Relaxed structures from a DFT study of Si3H8 adsorbed on Ni/Si-terminated NiSi(111) precovered with 1.9 acac per nm²

They can include metastable forms and reference structures, such as a clean host or a free molecule. Learned potentials proposed many of the starting structures, and made any amorphous part.

A slab (C15H29Ni56O6Si67), relaxed in rev-vdW-DF2 with the first 68 atoms held:
173
Lattice="12.7812 0 0 -2.3901 12.0786 0 0 0 27.5" pbc="T T F"
Si 12.391 1.375 6
Si 5.402 4.395 6
Si 11.195 7.415 6
Si 4.207 10.434 6
Ni 7.761 0.351 6.214
Ni 0.773 3.371 6.214
Ni 6.566 6.391 6.214
Ni -0.422 9.41 6.214
Si 2.795 2.331 6.349
Si 8.588 5.351 6.349
Si 1.6 8.37 6.349
Si 7.393 11.39 6.349
Si 8.068 2.721 6.425
Si 1.08 5.741 6.425
Si 6.873 8.76 6.425
Si -0.115 11.78 6.425
Ni 10.09 1.681 6.56
Ni 3.102 4.701 6.56
Ni 8.895 7.721 6.56
Ni 1.907 10.74 6.56
Si 5.46 0.657 6.774
Si 11.253 3.677 6.774
Si 4.265 6.697 6.774
Si 10.058 9.716 6.774
Ni 4.741 2.824 7.511
Ni 10.534 5.844 7.511
Ni 3.546 8.863 7.511
Ni 9.339 11.883 7.511
Ni 1.213 1.257 7.78
Ni 7.007 4.277 7.78
Ni 0.018 7.296 7.78
Ni 5.811 10.316 7.78
Si 7.483 0.404 8.517
Si 0.494 3.424 8.517
Si 6.288 6.443 8.517
Si -0.701 9.463 8.517
Ni 8.646 2.4 8.731
Ni 1.658 5.42 8.731
Ni 7.451 8.439 8.731
Ni 0.463 11.459 8.731
Si 10.668 1.36 8.866
Si 3.16 1.75 8.942
Si 3.68 4.379 8.866
Si 8.953 4.77 8.942
Si 9.473 7.399 8.866
Si 1.965 7.789 8.942
Si 2.485 10.419 8.866
Si 7.758 10.809 8.942
Ni 5.182 0.71 9.077
Ni 10.975 3.73 9.077
Ni 3.987 6.749 9.077
Ni 9.78 9.769 9.077
Si 6.345 2.706 9.291
Si -0.643 5.725 9.291
Si 5.15 8.745 9.291
Si -1.838 11.765 9.291
Ni -0.167 1.853 10.028
Ni 5.627 4.873 10.028
Ni -1.362 7.892 10.028
Ni 4.432 10.912 10.028
Ni 9.087 0.286 10.296
Ni 2.099 3.305 10.296
Ni 7.892 6.325 10.296
Ni 0.903 9.345 10.296
Si 8.368 2.453 11.033
Si 1.38 5.472 11.033
Si 7.173 8.492 11.033
Si 0.185 11.512 11.033
Ni 9.555 4.444 11.216
Ni 3.725 1.467 11.262
Ni 2.495 7.493 11.299
Ni 8.343 10.5 11.254
Si 5.713 0.378 11.371
Si 11.03 0.784 11.447
Si 11.562 3.391 11.435
Si 4.048 3.795 11.437
Si 4.477 6.39 11.402
Si 10.348 9.41 11.368
Si 2.854 9.833 11.424
Ni 6.08 2.72 11.549
Ni 4.872 8.742 11.549
Si 9.847 6.772 11.561
Ni -2.133 11.776 11.589
Si 1.459 1.678 11.742
Si 7.284 4.711 11.682
Ni -0.917 5.738 11.696
Si 6.072 10.748 11.689
Si 0.205 7.774 11.818
Ni 6.394 6.892 12.546
Ni 7.626 0.858 12.559
Ni 0.721 3.842 12.634
Ni -0.49 9.932 12.584
Ni 9.941 2.321 12.834
Ni 8.696 8.36 12.824
Ni 1.772 11.391 12.813
Ni 2.916 5.308 12.888
Ni 4.621 3.328 13.604
Si 9.142 4.381 13.573
Ni 3.415 9.367 13.613
Ni 11.431 0.402 13.698
Si 7.936 10.412 13.654
Ni 6.858 4.644 13.807
Ni 5.665 10.672 13.82
Ni 1.145 1.52 13.932
Si 10.59 8.995 13.874
Si 3.69 11.682 13.948
Si 3.587 1.248 14.013
Si 6.686 2.434 13.974
Si 11.915 2.655 14.001
Si 0.083 5.569 13.965
Si 4.852 5.603 14.022
Ni 10.218 6.57 13.956
Si 2.353 7.29 13.985
Si 5.494 8.469 13.968
Si -1.785 11.406 13.983
Ni -0.157 7.806 14.146
Si 1.262 9.599 14.1
Si 9.198 0.633 14.236
Si 2.445 3.465 14.245
Si 7.923 6.665 14.217
O -0.226 4.915 15.482
H 10.091 6.308 15.524
O 8.491 1.108 15.711
C 7.125 1.571 15.703
C 12.073 3.574 15.738
O 7.257 7.125 15.718
C 5.907 7.629 15.712
H -0.074 8.215 15.686
C 6.205 0.287 15.825
O 3.852 0.871 15.824
O 2.597 7.066 15.811
O 2.34 3.874 15.901
C 4.925 6.378 15.852
H 9.99 4.192 15.987
Si 11.196 7.458 15.998
H 8.738 9.658 16.212
C 4.871 0.324 16.389
C 3.6 6.577 16.438
H 4.414 11.645 16.406
C 10.77 3.644 16.534
H 5.478 5.67 16.494
C 0.286 2.836 16.591
H 10.391 2.629 16.727
C 1.603 3.097 16.759
H 7.611 3.374 16.795
H 6.457 9.435 16.761
H -0.816 11.488 16.808
C 6.945 2.502 16.893
H 5.905 2.865 16.932
C 5.769 8.586 16.885
H 4.74 8.98 16.932
Si 9.845 9.092 17.049
H -1.038 6.674 17.155
H -0.154 2.13 17.301
H 2.081 10.545 17.334
H 10.947 4.151 17.498
C 2.201 11.607 17.625
H 3.388 2.342 17.693
H 7.184 1.979 17.835
H 6.009 8.076 17.834
C 3.337 6.186 17.855
Si -1.656 10.864 17.876
C 2.368 2.641 17.964
H 2.262 6.045 18.024
H 3.894 5.276 18.114
H 1.266 11.926 18.099
H 9.211 8.407 18.23
H 3.038 11.662 18.335
H 1.856 1.804 18.458
H 3.705 6.989 18.519
H 10.268 11.94 18.471
H 2.439 3.463 18.695
H -0.737 10.38 18.958

A slab (C15H29Ni56O6Si67), relaxed in rev-vdW-DF2 with the first 68 atoms held:
173
Lattice="12.7812 0 0 -2.3901 12.0786 0 0 0 27.5" pbc="T T F"
Si 12.391 1.375 6
Si 5.402 4.395 6
Si 11.195 7.415 6
Si 4.207 10.434 6
Ni 7.761 0.351 6.214
Ni 0.773 3.371 6.214
Ni 6.566 6.391 6.214
Ni -0.422 9.41 6.214
Si 2.795 2.331 6.349
Si 8.588 5.351 6.349
Si 1.6 8.37 6.349
Si 7.393 11.39 6.349
Si 8.068 2.721 6.425
Si 1.08 5.741 6.425
Si 6.873 8.76 6.425
Si -0.115 11.78 6.425
Ni 10.09 1.681 6.56
Ni 3.102 4.701 6.56
Ni 8.895 7.721 6.56
Ni 1.907 10.74 6.56
Si 5.46 0.657 6.774
Si 11.253 3.677 6.774
Si 4.265 6.697 6.774
Si 10.058 9.716 6.774
Ni 4.741 2.824 7.511
Ni 10.534 5.844 7.511
Ni 3.546 8.863 7.511
Ni 9.339 11.883 7.511
Ni 1.213 1.257 7.78
Ni 7.007 4.277 7.78
Ni 0.018 7.296 7.78
Ni 5.811 10.316 7.78
Si 7.483 0.404 8.517
Si 0.494 3.424 8.517
Si 6.288 6.443 8.517
Si -0.701 9.463 8.517
Ni 8.646 2.4 8.731
Ni 1.658 5.42 8.731
Ni 7.451 8.439 8.731
Ni 0.463 11.459 8.731
Si 10.668 1.36 8.866
Si 3.16 1.75 8.942
Si 3.68 4.379 8.866
Si 8.953 4.77 8.942
Si 9.473 7.399 8.866
Si 1.965 7.789 8.942
Si 2.485 10.419 8.866
Si 7.758 10.809 8.942
Ni 5.182 0.71 9.077
Ni 10.975 3.73 9.077
Ni 3.987 6.749 9.077
Ni 9.78 9.769 9.077
Si 6.345 2.706 9.291
Si -0.643 5.725 9.291
Si 5.15 8.745 9.291
Si -1.838 11.765 9.291
Ni -0.167 1.853 10.028
Ni 5.627 4.873 10.028
Ni -1.362 7.892 10.028
Ni 4.432 10.912 10.028
Ni 9.087 0.286 10.296
Ni 2.099 3.305 10.296
Ni 7.892 6.325 10.296
Ni 0.903 9.345 10.296
Si 8.368 2.453 11.033
Si 1.38 5.472 11.033
Si 7.173 8.492 11.033
Si 0.185 11.512 11.033
Ni 3.746 1.423 11.219
Ni 8.324 10.508 11.245
Ni 9.522 4.47 11.275
Ni 2.548 7.494 11.262
Si 5.765 0.374 11.402
Si 11.546 3.379 11.413
Si 4.046 3.773 11.446
Si 4.556 6.416 11.405
Si 9.834 6.841 11.379
Si 10.343 9.46 11.382
Si 2.861 9.829 11.424
Si 11.048 0.768 11.475
Ni -0.933 5.734 11.529
Ni 6.072 2.709 11.553
Ni 4.876 8.76 11.566
Ni -2.096 11.799 11.57
Si 1.456 1.728 11.765
Si 7.218 4.747 11.826
Si 0.271 7.726 11.819
Si 6.048 10.784 11.831
Ni 0.715 3.894 12.524
Ni -0.52 9.922 12.563
Ni 7.653 0.919 12.681
Ni 6.432 6.972 12.689
Ni 9.97 2.351 12.832
Ni 2.942 5.307 12.816
Ni 8.762 8.396 12.803
Ni 1.736 11.355 12.783
Ni 10.325 6.412 13.534
Si 3.429 1.329 13.61
Si 9.172 4.375 13.638
Ni 3.346 9.452 13.646
Si 8.061 10.447 13.631
Ni 11.671 0.412 13.683
Ni 4.605 3.412 13.652
Si 2.245 7.378 13.657
Ni 1.098 1.724 13.95
Si -0.558 5.282 13.875
Si 10.712 8.718 13.91
Si 11.905 2.806 14.046
Si 4.825 5.752 13.955
Ni -0.084 7.55 14.025
Si -1.332 11.578 13.99
Si 3.63 11.782 13.95
Si 6.691 2.508 14.089
Ni 6.895 4.753 14.084
Si 5.437 8.546 14.114
Ni 5.713 10.785 14.073
Si 9.456 0.642 14.207
Si 2.395 3.542 14.201
Si 8.201 6.726 14.202
Si 1.115 9.633 14.196
O 6.743 1.828 15.642
C 6.237 0.483 15.736
O 5.504 7.854 15.669
C 10.894 9.416 15.739
O 0.485 10.168 15.67
C -0.876 10.625 15.695
C 5.048 6.49 15.753
O 9.306 0.761 15.9
O 8.113 6.85 15.904
H 1.01 4.974 16.143
O -0.462 7.564 16.1
H 9.944 9.793 16.144
C 4.892 11.543 16.142
C 6.126 5.497 16.151
H 4.283 1.17 16.323
C 7.488 5.68 16.297
H 3.051 7.065 16.347
C 6.257 11.691 16.288
H 5.734 4.574 16.59
H 9.336 4.611 16.56
C -1.35 8.312 16.561
H 4.472 10.631 16.579
H 8.068 10.589 16.597
C 5.056 0.477 16.69
C 3.868 6.419 16.704
H 2.014 0.338 16.786
H 3.489 5.387 16.78
H 2.22 11.555 16.779
C -1.029 11.539 16.898
H -2.068 11.894 16.968
C 8.366 4.743 17.068
C 7.094 10.741 17.088
H 7.894 3.762 17.206
H 6.598 9.769 17.218
H 11.388 1.534 17.474
H -1 5.051 17.525
Si 0.494 5.01 17.551
H 5.381 0.821 17.688
H 4.168 6.76 17.71
H 9.833 7.74 17.808
H -0.756 11.021 17.834
C 10.876 8.085 17.932
H 2.248 2.346 18.029
H 8.578 5.188 18.057
H 7.294 11.19 18.076
H 1.011 6.223 18.253
H -1.333 7.332 18.483
H 10.833 9.03 18.495
Si 1.119 3.057 18.705
Si 11.952 1.76 18.838
H 12.151 0.434 19.504
H 10.951 2.534 19.638
H 1.565 3.401 20.094

A slab (C15H29Ni56O6Si67), relaxed in rev-vdW-DF2 with the first 68 atoms held:
173
Lattice="12.7812 0 0 -2.3901 12.0786 0 0 0 27.5" pbc="T T F"
Si 12.391 1.375 6
Si 5.402 4.395 6
Si 11.195 7.415 6
Si 4.207 10.434 6
Ni 7.761 0.351 6.214
Ni 0.773 3.371 6.214
Ni 6.566 6.391 6.214
Ni -0.422 9.41 6.214
Si 2.795 2.331 6.349
Si 8.588 5.351 6.349
Si 1.6 8.37 6.349
Si 7.393 11.39 6.349
Si 8.068 2.721 6.425
Si 1.08 5.741 6.425
Si 6.873 8.76 6.425
Si -0.115 11.78 6.425
Ni 10.09 1.681 6.56
Ni 3.102 4.701 6.56
Ni 8.895 7.721 6.56
Ni 1.907 10.74 6.56
Si 5.46 0.657 6.774
Si 11.253 3.677 6.774
Si 4.265 6.697 6.774
Si 10.058 9.716 6.774
Ni 4.741 2.824 7.511
Ni 10.534 5.844 7.511
Ni 3.546 8.863 7.511
Ni 9.339 11.883 7.511
Ni 1.213 1.257 7.78
Ni 7.007 4.277 7.78
Ni 0.018 7.296 7.78
Ni 5.811 10.316 7.78
Si 7.483 0.404 8.517
Si 0.494 3.424 8.517
Si 6.288 6.443 8.517
Si -0.701 9.463 8.517
Ni 8.646 2.4 8.731
Ni 1.658 5.42 8.731
Ni 7.451 8.439 8.731
Ni 0.463 11.459 8.731
Si 10.668 1.36 8.866
Si 3.16 1.75 8.942
Si 3.68 4.379 8.866
Si 8.953 4.77 8.942
Si 9.473 7.399 8.866
Si 1.965 7.789 8.942
Si 2.485 10.419 8.866
Si 7.758 10.809 8.942
Ni 5.182 0.71 9.077
Ni 10.975 3.73 9.077
Ni 3.987 6.749 9.077
Ni 9.78 9.769 9.077
Si 6.345 2.706 9.291
Si -0.643 5.725 9.291
Si 5.15 8.745 9.291
Si -1.838 11.765 9.291
Ni -0.167 1.853 10.028
Ni 5.627 4.873 10.028
Ni -1.362 7.892 10.028
Ni 4.432 10.912 10.028
Ni 9.087 0.286 10.296
Ni 2.099 3.305 10.296
Ni 7.892 6.325 10.296
Ni 0.903 9.345 10.296
Si 8.368 2.453 11.033
Si 1.38 5.472 11.033
Si 7.173 8.492 11.033
Si 0.185 11.512 11.033
Ni 3.746 1.423 11.222
Ni 8.325 10.508 11.245
Ni 9.521 4.471 11.278
Ni 2.549 7.494 11.259
Si 5.765 0.373 11.404
Si 11.545 3.38 11.411
Si 4.047 3.773 11.446
Si 4.557 6.416 11.403
Si 9.835 6.842 11.376
Si 10.346 9.462 11.382
Si 2.86 9.829 11.425
Si 11.049 0.767 11.474
Ni -0.933 5.736 11.529
Ni 6.072 2.709 11.553
Ni 4.875 8.76 11.567
Ni -2.095 11.799 11.571
Si 1.458 1.726 11.764
Si 7.217 4.747 11.827
Si 0.272 7.727 11.817
Si 6.049 10.786 11.83
Ni 0.717 3.891 12.518
Ni -0.521 9.924 12.57
Ni 7.653 0.921 12.682
Ni 6.434 6.972 12.685
Ni 9.973 2.353 12.831
Ni 2.944 5.31 12.814
Ni 8.764 8.396 12.8
Ni 1.738 11.353 12.787
Ni 10.324 6.407 13.529
Si 3.432 1.325 13.616
Si 9.167 4.373 13.64
Ni 3.346 9.454 13.649
Si 8.066 10.447 13.629
Ni 11.673 0.411 13.683
Ni 4.605 3.414 13.655
Si 2.247 7.38 13.653
Ni 1.1 1.715 13.949
Si -0.56 5.275 13.873
Si 10.713 8.71 13.91
Si 11.91 2.804 14.044
Si 4.825 5.759 13.955
Ni -0.08 7.543 14.022
Si -1.344 11.567 14.008
Si 3.635 11.781 13.952
Si 6.687 2.507 14.095
Ni 6.892 4.754 14.087
Si 5.444 8.554 14.105
Ni 5.721 10.791 14.072
Si 9.46 0.649 14.206
Si 2.394 3.537 14.183
Si 8.202 6.725 14.201
Si 1.11 9.634 14.204
O 6.749 1.825 15.647
C 6.254 0.474 15.738
C 5.051 6.51 15.75
O 5.517 7.868 15.662
C 10.89 9.385 15.747
O 0.475 10.157 15.682
C -0.892 10.603 15.713
O 9.324 0.775 15.901
O 8.114 6.854 15.902
H 1.038 5.11 16.147
O -0.46 7.529 16.087
C 4.918 11.542 16.141
C 6.12 5.511 16.153
H 9.937 9.749 16.155
H 4.294 1.135 16.324
C 7.482 5.687 16.296
H 3.059 7.109 16.337
C 6.281 11.703 16.291
H 5.722 4.594 16.598
H 9.326 4.615 16.574
C -1.354 8.266 16.552
H 4.506 10.628 16.58
H 8.095 10.606 16.585
C 5.076 0.454 16.694
C 3.868 6.455 16.698
H 2.003 0.291 16.838
H 3.481 5.427 16.77
H 2.253 11.527 16.787
C -1.053 11.501 16.928
H -2.086 11.874 17
C 8.353 4.749 17.073
C 7.128 10.76 17.088
H 2.629 2.389 17.22
H 7.877 3.768 17.206
H 6.635 9.788 17.231
Si 0.682 4.857 17.58
H 5.396 0.808 17.69
H -0.774 4.526 17.67
H 4.169 6.793 17.705
H 9.8 7.703 17.767
C 10.857 7.994 17.909
H -0.794 10.963 17.857
H 8.555 5.192 18.064
H 7.34 11.218 18.069
Si 1.989 3.072 18.386
H 0.949 6.087 18.387
H -1.383 7.189 18.417
H 10.857 8.909 18.522
H 1.127 2.067 19.089
H 4.745 4.511 19.144
Si 3.709 3.701 19.854
H 4.379 2.489 20.418
H 3.178 4.515 20.989

A slab (C15H29Ni56O6Si67), relaxed in rev-vdW-DF2 with the first 68 atoms held:
173
Lattice="12.7812 0 0 -2.3901 12.0786 0 0 0 27.5" pbc="T T F"
Si 12.391 1.375 6
Si 5.402 4.395 6
Si 11.195 7.415 6
Si 4.207 10.434 6
Ni 7.761 0.351 6.214
Ni 0.773 3.371 6.214
Ni 6.566 6.391 6.214
Ni -0.422 9.41 6.214
Si 2.795 2.331 6.349
Si 8.588 5.351 6.349
Si 1.6 8.37 6.349
Si 7.393 11.39 6.349
Si 8.068 2.721 6.425
Si 1.08 5.741 6.425
Si 6.873 8.76 6.425
Si -0.115 11.78 6.425
Ni 10.09 1.681 6.56
Ni 3.102 4.701 6.56
Ni 8.895 7.721 6.56
Ni 1.907 10.74 6.56
Si 5.46 0.657 6.774
Si 11.253 3.677 6.774
Si 4.265 6.697 6.774
Si 10.058 9.716 6.774
Ni 4.741 2.824 7.511
Ni 10.534 5.844 7.511
Ni 3.546 8.863 7.511
Ni 9.339 11.883 7.511
Ni 1.213 1.257 7.78
Ni 7.007 4.277 7.78
Ni 0.018 7.296 7.78
Ni 5.811 10.316 7.78
Si 7.483 0.404 8.517
Si 0.494 3.424 8.517
Si 6.288 6.443 8.517
Si -0.701 9.463 8.517
Ni 8.646 2.4 8.731
Ni 1.658 5.42 8.731
Ni 7.451 8.439 8.731
Ni 0.463 11.459 8.731
Si 10.668 1.36 8.866
Si 3.16 1.75 8.942
Si 3.68 4.379 8.866
Si 8.953 4.77 8.942
Si 9.473 7.399 8.866
Si 1.965 7.789 8.942
Si 2.485 10.419 8.866
Si 7.758 10.809 8.942
Ni 5.182 0.71 9.077
Ni 10.975 3.73 9.077
Ni 3.987 6.749 9.077
Ni 9.78 9.769 9.077
Si 6.345 2.706 9.291
Si -0.643 5.725 9.291
Si 5.15 8.745 9.291
Si -1.838 11.765 9.291
Ni -0.167 1.853 10.028
Ni 5.627 4.873 10.028
Ni -1.362 7.892 10.028
Ni 4.432 10.912 10.028
Ni 9.087 0.286 10.296
Ni 2.099 3.305 10.296
Ni 7.892 6.325 10.296
Ni 0.903 9.345 10.296
Si 8.368 2.453 11.033
Si 1.38 5.472 11.033
Si 7.173 8.492 11.033
Si 0.185 11.512 11.033
Ni 3.753 1.446 11.221
Ni 2.544 7.471 11.239
Ni 9.526 4.461 11.26
Ni 8.317 10.52 11.277
Si 5.776 0.391 11.394
Si 11.023 0.818 11.412
Si 11.558 3.411 11.409
Si 4.053 3.787 11.441
Si 4.561 6.403 11.407
Si 9.835 6.826 11.398
Si 10.343 9.446 11.379
Si 2.864 9.836 11.408
Ni -0.924 5.759 11.54
Ni 6.067 2.729 11.568
Ni 4.867 8.747 11.562
Ni -2.115 11.794 11.556
Si 1.464 1.713 11.808
Si 7.246 4.745 11.831
Si 0.259 7.75 11.774
Si 6.014 10.799 11.831
Ni -0.473 9.894 12.508
Ni 0.651 3.956 12.62
Ni 7.637 0.955 12.705
Ni 6.434 6.968 12.691
Ni 2.949 5.292 12.823
Ni 8.746 8.393 12.787
Ni 1.768 11.378 12.781
Ni 10.037 2.388 12.887
Ni 11.533 0.356 13.582
Si 3.531 1.376 13.586
Ni 10.37 6.498 13.578
Si 2.448 7.425 13.58
Ni 3.411 9.5 13.644
Si 7.95 10.413 13.643
Ni 4.544 3.436 13.69
Si 9.23 4.413 13.653
Si -1.855 11.156 13.896
Ni 1.217 1.262 13.981
Si 12.093 2.584 14.016
Si -0.493 5.431 14.004
Si 4.838 5.745 13.984
Si 10.678 8.785 13.96
Si 3.63 11.834 13.969
Si 6.626 2.515 14.137
Ni 6.909 4.749 14.069
Ni -0.1 7.734 14.07
Si 5.476 8.559 14.11
Si 1.208 9.639 14.1
Ni 5.686 10.804 14.086
Si 9.398 0.698 14.226
Si 2.248 3.524 14.208
Si 8.204 6.71 14.192
H 0.959 6.607 14.399
O -0.563 4.866 15.596
O 6.706 1.834 15.698
C -0.249 3.474 15.747
O 5.508 7.885 15.671
C 6.245 0.47 15.776
C 5.066 6.518 15.769
H 0.836 10.105 15.798
O 9.304 0.803 15.924
O 8.113 6.918 15.881
C 1.322 3.451 15.981
O 1.58 1.115 16.052
Si 0.021 8.716 16.131
C 6.154 5.555 16.204
C 4.921 11.549 16.178
H 4.236 1.019 16.32
H 3.054 7.071 16.341
C 6.28 11.724 16.325
C 7.505 5.777 16.351
C 1.736 2.206 16.644
H 1.554 4.342 16.591
H 9.375 4.778 16.621
H 4.52 10.627 16.61
H 8.104 10.617 16.558
C 5.06 0.412 16.721
H 10.676 2.988 16.741
H 5.78 4.635 16.664
C 3.884 6.456 16.721
H 3.528 5.421 16.837
C 11.756 2.937 16.94
H 10.592 10.948 16.917
H 2.307 11.46 16.852
H 1.083 8.162 17.049
H 11.997 1.88 17.129
C 8.412 4.89 17.141
C 7.154 10.781 17.091
H 7.967 3.901 17.319
H 6.663 9.813 17.259
Si -1.618 9.704 17.514
H 5.35 0.812 17.709
H 4.175 6.843 17.713
H 10.055 8.714 17.712
H 11.973 3.532 17.845
C 2.314 2.237 18.025
H 3.202 2.893 18.039
H 8.627 5.377 18.108
H 7.405 11.242 18.062
H 2.593 1.232 18.361
H 1.584 2.681 18.721
H 0.61 11.058 19.33
Si -0.598 10.208 19.567
H -0.15 8.955 20.247
H -1.506 10.95 20.497

A slab (C15H29Ni56O6Si67), relaxed in rev-vdW-DF2 with the first 68 atoms held:
173
Lattice="12.7812 0 0 -2.3901 12.0786 0 0 0 32.5" pbc="T T F"
Si 12.391 1.375 6
Si 5.402 4.395 6
Si 11.195 7.415 6
Si 4.207 10.434 6
Ni 7.761 0.351 6.214
Ni 0.773 3.371 6.214
Ni 6.566 6.391 6.214
Ni -0.422 9.41 6.214
Si 2.795 2.331 6.349
Si 8.588 5.351 6.349
Si 1.6 8.37 6.349
Si 7.393 11.39 6.349
Si 8.068 2.721 6.425
Si 1.08 5.741 6.425
Si 6.873 8.76 6.425
Si -0.115 11.78 6.425
Ni 10.09 1.681 6.56
Ni 3.102 4.701 6.56
Ni 8.895 7.721 6.56
Ni 1.907 10.74 6.56
Si 5.46 0.657 6.774
Si 11.253 3.677 6.774
Si 4.265 6.697 6.774
Si 10.058 9.716 6.774
Ni 4.741 2.824 7.511
Ni 10.534 5.844 7.511
Ni 3.546 8.863 7.511
Ni 9.339 11.883 7.511
Ni 1.213 1.257 7.78
Ni 7.007 4.277 7.78
Ni 0.018 7.296 7.78
Ni 5.811 10.316 7.78
Si 7.483 0.404 8.517
Si 0.494 3.424 8.517
Si 6.288 6.443 8.517
Si -0.701 9.463 8.517
Ni 8.646 2.4 8.731
Ni 1.658 5.42 8.731
Ni 7.451 8.439 8.731
Ni 0.463 11.459 8.731
Si 10.668 1.36 8.866
Si 3.16 1.75 8.942
Si 3.68 4.379 8.866
Si 8.953 4.77 8.942
Si 9.473 7.399 8.866
Si 1.965 7.789 8.942
Si 2.485 10.419 8.866
Si 7.758 10.809 8.942
Ni 5.182 0.71 9.077
Ni 10.975 3.73 9.077
Ni 3.987 6.749 9.077
Ni 9.78 9.769 9.077
Si 6.345 2.706 9.291
Si -0.643 5.725 9.291
Si 5.15 8.745 9.291
Si -1.838 11.765 9.291
Ni -0.167 1.853 10.028
Ni 5.627 4.873 10.028
Ni -1.362 7.892 10.028
Ni 4.432 10.912 10.028
Ni 9.087 0.286 10.296
Ni 2.099 3.305 10.296
Ni 7.892 6.325 10.296
Ni 0.903 9.345 10.296
Si 8.368 2.453 11.033
Si 1.38 5.472 11.033
Si 7.173 8.492 11.033
Si 0.185 11.512 11.033
Ni 3.747 1.422 11.216
Ni 8.324 10.507 11.246
Ni 9.519 4.472 11.276
Ni 2.55 7.494 11.256
Si 5.767 0.374 11.403
Si 11.542 3.382 11.406
Si 4.045 3.772 11.447
Si 4.557 6.417 11.403
Si 9.834 6.844 11.382
Si 10.346 9.461 11.384
Si 2.86 9.829 11.425
Si 11.048 0.767 11.476
Ni -0.932 5.736 11.531
Ni 6.072 2.71 11.553
Ni 4.876 8.762 11.567
Ni -2.096 11.8 11.57
Si 1.461 1.725 11.766
Si 7.216 4.75 11.827
Si 0.271 7.728 11.817
Si 6.049 10.786 11.833
Ni 0.716 3.886 12.508
Ni -0.524 9.929 12.576
Ni 7.653 0.922 12.682
Ni 6.433 6.976 12.69
Ni 9.973 2.356 12.833
Ni 2.94 5.307 12.812
Ni 8.767 8.4 12.808
Ni 1.739 11.36 12.783
Ni 10.329 6.412 13.537
Si 3.432 1.336 13.607
Si 9.168 4.378 13.639
Si 2.251 7.388 13.647
Si 8.069 10.451 13.633
Ni 11.671 0.419 13.687
Ni 4.601 3.418 13.655
Ni 3.346 9.461 13.651
Si -0.548 5.277 13.88
Si 10.716 8.714 13.926
Ni 1.104 1.717 13.951
Si 11.915 2.811 14.038
Si 4.82 5.759 13.952
Ni -0.071 7.55 14.02
Si -1.355 11.567 14.015
Si 3.633 11.789 13.953
Si 6.688 2.513 14.091
Ni 6.889 4.758 14.086
Si 5.437 8.553 14.113
Ni 5.718 10.792 14.074
Si 9.458 0.648 14.209
Si 2.385 3.549 14.212
Si 8.201 6.726 14.204
Si 1.112 9.647 14.204
O 6.748 1.834 15.645
C 6.246 0.486 15.739
O 5.488 7.862 15.669
O 0.485 10.182 15.682
C -0.886 10.613 15.723
C 5.027 6.499 15.75
C 10.916 9.377 15.772
O 9.319 0.773 15.904
O 8.098 6.856 15.904
O -0.399 7.537 16.068
C 4.905 11.55 16.145
C 6.103 5.507 16.153
H 9.964 9.721 16.203
H 4.29 1.166 16.328
C 7.466 5.686 16.293
H 3.039 7.106 16.342
C 6.269 11.703 16.292
H 5.71 4.586 16.593
H 9.306 4.603 16.557
C -1.291 8.26 16.558
H 4.488 10.637 16.582
H 8.071 10.579 16.576
C 5.067 0.476 16.694
H 3.425 5.41 16.741
C 3.836 6.431 16.69
H 1.982 0.329 16.828
H 2.234 11.552 16.782
C -1.049 11.52 16.934
H -2.09 11.866 17.017
C 8.34 4.749 17.068
C 7.111 10.753 17.088
H 7.86 3.772 17.215
H 6.607 9.791 17.245
H 5.392 0.821 17.691
H 4.137 6.744 17.705
H 9.91 7.697 17.846
C 10.978 7.966 17.932
H -0.764 10.996 17.862
H 8.559 5.201 18.052
H 7.342 11.219 18.062
H -1.248 7.137 18.385
H -1.749 8.861 18.572
H 11.159 5.498 20.258
H 9.036 5.058 21.345
Si 10.496 5.274 21.577
H 11.074 4.047 22.202
H 10.143 8.32 22.382
Si 10.808 7.121 22.983
H -0.51 7.419 23.1
H 8.506 6.28 25.017
Si 9.938 6.691 25.117
H 10.707 5.575 25.744
H 10.028 7.892 25.999
